Computed values

| Crystal | Space group | Functional | Result |
|---|---|---|---|
| BaGa2Sn | Pnma | r²SCAN | average Bader volume of Ba 28.6 Å³; average Bader volume of Ga 24.8 Å³; average Bader volume of Sn 31.1 Å³ |
| SmOs4B4 | P42/n | r²SCAN | average Bader volume of Sm 17.1 Å³; average Bader volume of Os 16.4 Å³; average Bader volume of B 7.9 Å³ |
| K2Hf(AsO4)2 | P-3 | r²SCAN | average Bader volume of K 20.7 Å³; average Bader volume of Hf 9.9 Å³; average Bader volume of As 7.6 Å³; average Bader volume of O 17.2 Å³ |
| Pu2ClF6 | Immm | r2SCAN+U | average Bader volume of Pu 16.1 Å³; average Bader volume of Cl 27.8 Å³; average Bader volume of F 12.9 Å³ |
| Sr3TiNb2O9 | P-3m1 | r2SCAN+U | average Bader volume of Sr 16.2 Å³; average Bader volume of Ti 7.1 Å³; average Bader volume of Nb 9.4 Å³; average Bader volume of O 13.0 Å³ |
| ZnCo2Se4 | Fd-3m | r²SCAN | average Bader volume of Zn 15.0 Å³; average Bader volume of Co 10.4 Å³; average Bader volume of Se 23.4 Å³ |
| VNiZn | I4mm | r²SCAN | average Bader volume of V 11.1 Å³; average Bader volume of Ni 12.8 Å³; average Bader volume of Zn 13.1 Å³ |
| Ba2Sr4Ca | C2/m | r²SCAN | average Bader volume of Ba 56.6 Å³; average Bader volume of Sr 55.5 Å³; average Bader volume of Ca 71.1 Å³ |
| praseodymium oxysulfide (Pr2O2S) | P-3m1 | r²SCAN | average Bader volume of Pr 18.2 Å³; average Bader volume of O 15.4 Å³; average Bader volume of S 29.0 Å³ |
| Na2SnBr6 | P-31m | r2SCAN+rVV10 | average Bader volume of Na 9.3 Å³; average Bader volume of Sn 14.7 Å³; average Bader volume of Br 39.9 Å³ |
| Li3Mg2PuO6 | C2/m | r2SCAN+U | average Bader volume of Li 3.2 Å³; average Bader volume of Mg 4.6 Å³; average Bader volume of Pu 14.2 Å³; average Bader volume of O 14.9 Å³ |
| ScZr4P5 | I4/mmm | r²SCAN | average Bader volume of Sc 10.5 Å³; average Bader volume of Zr 13.5 Å³; average Bader volume of P 24.1 Å³ |
| eta-Nb3Fe3N | Fd-3m | r²SCAN | average Bader volume of Nb 14.5 Å³; average Bader volume of Fe 13.4 Å³; average Bader volume of N 9.8 Å³ |
| Ba6AsS4 | Cmcm | r2SCAN+rVV10 | average Bader volume of Ba 30.5 Å³; average Bader volume of As 50.0 Å³; average Bader volume of S 37.0 Å³ |
| ordered Rb0.5Li0.5PbI3 | R3 | r2SCAN+rVV10 | average Bader volume of Rb 29.3 Å³; average Bader volume of Li 4.5 Å³; average Bader volume of Pb 27.4 Å³; average Bader volume of I 54.0 Å³ |
| Cs4PbGe3Cl12 | Im-3m | r2SCAN+rVV10 | average Bader volume of Cs 38.9 Å³; average Bader volume of Pb 21.9 Å³; average Bader volume of Ge 15.7 Å³; average Bader volume of Cl 31.9 Å³ |
| MnNi3Al4 | Pmmm | r²SCAN | average Bader volume of Mn 16.9 Å³; average Bader volume of Ni 17.8 Å³; average Bader volume of Al 6.8 Å³ |
| LaIr2P2 | I4/mmm | r²SCAN | average Bader volume of La 19.6 Å³; average Bader volume of Ir 19.5 Å³; average Bader volume of P 14.9 Å³ |
| AgNbF6 | P42/mcm | r²SCAN | average Bader volume of Ag 20.1 Å³; average Bader volume of Nb 8.5 Å³; average Bader volume of F 14.7 Å³ |
| Fr8AmO6 | R-3 | r2SCAN+rVV10 | average Bader volume of Fr 41.3 Å³; average Bader volume of Am 16.6 Å³; average Bader volume of O 16.7 Å³ |
| CaPtP | I41md | r²SCAN | average Bader volume of Ca 12.9 Å³; average Bader volume of Pt 25.0 Å³; average Bader volume of P 20.7 Å³ |
| In2(O2)F6 | Fmmm | r2SCAN+rVV10 | average Bader volume of In 11.5 Å³; average Bader volume of O 15.7 Å³; average Bader volume of F 16.0 Å³ |
| Mg2CuGa | P21/m | r²SCAN | average Bader volume of Mg 7.0 Å³; average Bader volume of Cu 26.1 Å³; average Bader volume of Ga 29.0 Å³ |
| Pd4Al3 | R-3 | r²SCAN | average Bader volume of Pd 20.0 Å³; average Bader volume of Al 6.7 Å³ |
| Li2Sc2USe6 | C2/m | r²SCAN | average Bader volume of Li 4.0 Å³; average Bader volume of Sc 10.8 Å³; average Bader volume of U 20.3 Å³; average Bader volume of Se 35.2 Å³ |
| Ca2InNbO6 | P21/c | r²SCAN | average Bader volume of Ca 11.6 Å³; average Bader volume of In 11.3 Å³; average Bader volume of Nb 8.8 Å³; average Bader volume of O 13.6 Å³ |
| Rb2NpPu2S6 | C2/m | r2SCAN+rVV10 | average Bader volume of Rb 28.9 Å³; average Bader volume of Np 19.4 Å³; average Bader volume of Pu 20.6 Å³; average Bader volume of S 33.3 Å³ |
| V4MoMn | P4/mmm | r²SCAN | average Bader volume of V 12.0 Å³; average Bader volume of Mo 17.6 Å³; average Bader volume of Mn 15.0 Å³ |
| C16H16N4O | P-1 | r2SCAN+rVV10 | average Bader volume of C 10.1 Å³; average Bader volume of H 5.6 Å³; average Bader volume of O 16.7 Å³; average Bader volume of N 13.4 Å³ |
| CsMnP2S7 | C2 | r2SCAN+rVV10 | average Bader volume of Cs 37.1 Å³; average Bader volume of Mn 10.3 Å³; average Bader volume of P 9.9 Å³; average Bader volume of S 29.5 Å³ |
| SrCu(SeO4)2 | P-1 | r2SCAN+U | average Bader volume of Sr 17.7 Å³; average Bader volume of Cu 9.1 Å³; average Bader volume of Se 8.1 Å³; average Bader volume of O 13.9 Å³ |
| BaMgBiSb | I4/mmm | r2SCAN+rVV10 | average Bader volume of Ba 29.2 Å³; average Bader volume of Mg 7.8 Å³; average Bader volume of Bi 55.4 Å³; average Bader volume of Sb 39.4 Å³ |